Calculated properties

With PBEsol, we obtain for intermetallic La2PtNi [#26] a DOS near E_F (about ±0.2 eV) of 0.719 states/eV per atom. Calculations on intermetallic CdCu6In [#187] with PET-OMat-S (machine-learned potential) yield a G_H of 13.08 GPa, an E_Hill of 37.72 GPa, a C11 of 120.8 GPa, a C12 of 117.2 GPa, a C13 of 75.95 GPa and a C33 of 190.4 GPa.